First-principles data

We ran r2SCAN meta-GGA on Ni4Au3In3 (space group P2/m) and found that its mean atomic volume is 16.6 Å³/atom.

We ran r2SCAN meta-GGA on Co2Al3Ni3 (space group Pm) (fixed Co2Pd3Ni3 cell) and found that its total magnetic moment per atom is 0.46 μB per atom.